At the r²SCAN-D4/SMD//B3LYP-D4 with no outer waters level, the aqueous conversion of [Hf(HO2)(OH)(H2O)5]²⁺ (distorted dodecahedral, singlet, ligand bound by 1 O and 1 OH, protonated at coordinated O) to [Hf(O2)(H2O)5]²⁺ (pentagonal bipyramidal, singlet, ligand bound by 2 O) (balanced by liquid water; ligand, in any protonation state: peroxide) (remark: not checked against measurements) shows a Gibbs energy change under standard-state conditions at 25 °C of 3.9 kJ mol⁻¹.
At the transition-state theory on PBE0-D3(BJ) level, the gas-phase reaction LaI3 + H2O → LaI2(OH) + HI (remark: not checked against measurements; the saddle lies below the separated products; the reactants first form a complex; the barrier from the reactants' complex may be much higher) shows a lg(k′/s⁻¹) at 200 °C and 100 Pa coreactant partial pressure, pseudo-first-order of 3.6, a lg(k′/s⁻¹) at 300 °C and 100 Pa coreactant partial pressure, pseudo-first-order of 3.8 and a lg(k′/s⁻¹) at 400 °C and 100 Pa coreactant partial pressure, pseudo-first-order of 3.9.